DFT results

Calculations on Al2 B1 Ga1 N4 in I-42m, no. 121 with AM05 yield an electron effective mass of 0.38 m0.
With r2SCAN, we obtain for O2 Sn1 Zn1 in I-42d, no. 122 an electron effective mass of 0.41 m0.
With WC, we obtain for zinc-blende BN ((110) biaxial strain, ε = -1%) an electron effective mass of 0.38 m0.
With PBEsol, we obtain for N2 S1 Zr2 in P-3m1, no. 164 ((0001) biaxial strain, ε = +1%) an electron effective mass of 0.44 m0.
Calculations on Ga1 P1 (external pressure of 1 GPa) with vdW-DF2 (remark: doubtful) yield an electron effective mass of 0.31 m0. As measured, Ga1 P1 (zincblende, F-43m) at ambient pressure has an electron mass of 0.35 m_e (X minimum).
With r2SCAN+D3(BJ), we obtain for GaAlN2 in P3m1 (-2.4% biaxial strain in the (0001) plane) an electron effective mass of 0.26 m0.
Calculations on O1 Zn1 ((0001) biaxial strain, ε = +1.5%) with PW91 yield an electron effective mass of 0.15 m0. Experimentally, unstrained O1 Zn1 (P63mc) has an electron mass of 0.26 m_e (average over directions if wurtzite).
Calculations on Hf1 Ni1 Si1 in F-43m, no. 216 with PBEsol yield an electron effective mass of 0.60 m0.
Calculations on In1 P1 (external pressure of 8 GPa) with PBE yield an electron effective mass of 0.08 m0. In experiments on In1 P1 (F-43m) at ambient pressure, the electron mass is 0.079 m_e (band edge).
Calculations on defect chalcopyrite HgGa2Se4 in I-4, no. 82 with PBEsol yield an electron effective mass of 0.10 m0.
With PBEsol, we obtain for Al1 H1 O2 in Pmn2_1, no. 31 an electron effective mass of 0.39 m0.
With PBEsol, we obtain for PbFCl-type SrFI (in the BaFI lattice) an electron effective mass of 0.29 m0.
Calculations on ordered ZnS0.5Te0.5 in R3m, no. 160 with PBEsol (remark: doubtful: the gap is so narrow that the bands may be inverted) yield an electron effective mass of 0.10 m0.
With rSCAN, we obtain for cubic perovskite CsCdF3 in Pm-3m, no. 221 (+2% (001) biaxial strain, out-of-plane dimension fixed) an electron effective mass of 0.42 m0.
Calculations on N2 Si1 Zn1 in R3m, no. 160 ((0001) biaxial strain, ε = +0.75%) with r2SCAN+D4 yield an electron effective mass of 0.25 m0.
With r2SCAN, we obtain for cubic Rb2Te an electron effective mass of 0.32 m0.
Calculations on Ca4 O1 S3 in Pm-3m, no. 221 with r2SCAN yield an electron effective mass of 0.43 m0.
With optB86b-vdW, we obtain for α-rhombohedral B (remark: doubtful) an electron effective mass of 1.92 m0. Experimentally, B (β-rhombohedral, R-3m) has an electron mass of 4.5 m_e.
With SCAN, we obtain for NaInO2 in P63/mmc (on the lattice of CuInO2) an electron effective mass of 0.28 m0.
Calculations on rutile MgF2 with PBE yield an electron effective mass of 0.52 m0.
With RPBE, we obtain for zinc-blende CdTe in F-43m (+1.5% biaxial strain in the (001) plane, other dimensions held) an electron effective mass of 0.06 m0. Measurements on unstrained CdTe (F-43m) find an electron mass of 0.11 m_e (density-of-states).
Calculations on C2 Si1 Zr1 in P3m1, no. 156 (uniaxially strained by +1.2% along [11-20]) with rSCAN (remark: doubtful) yield an electron effective mass of 0.28 m0.
With PBE, we obtain for tetragonal PbTiO3 in P4mm (at 5 GPa) (remark: doubtful) an electron effective mass of 0.77 m0.
With r2SCAN, we obtain for B3 AlP ((001) biaxial strain, ε = +1%) (remark: doubtful: the result may have an error that comes from the set-up or the analysis) an electron effective mass of 0.34 m0.
Calculations on Cs2AgSbCl6 double perovskite in Fm-3m, no. 225 (+3.6% (111) biaxial strain, out-of-plane dimension fixed) with PBEsol yield an electron effective mass of 0.35 m0.
With LDA, we obtain for antifluorite K2Te ((001) biaxial strain, ε = -1%) an electron effective mass of 0.28 m0.
With LDA, we obtain for ordered Sc0.5Al0.5N in R3m, no. 160 (uniaxially strained by +1.6% along [1-100]) (remark: doubtful) an electron effective mass of 1.60 m0.
With SCAN, we obtain for Cl1 Na1 (external pressure of 6 GPa) an electron effective mass of 0.39 m0.
With PBEsol+U, we obtain for ordered Mg0.5Zn0.5Se in R-3m, no. 166 (shear strain of +3.38% between the [11-20] and [0001] directions) (remark: doubtful) an electron effective mass of 0.32 m0.
Calculations on Al1 B2 N2 P1 in I-4m2, no. 119 (uniaxially strained by -3.6% along [100]) with PBEsol yield an electron effective mass of 0.32 m0.
Calculations on NaN3 in R-3m (+1% uniaxial strain along [0001]) with PBEsol yield an electron effective mass of 1.48 m0.
Calculations on half-Heusler ZrCoSb in F-43m with r2SCAN yield an electron effective mass of 1.66 m0.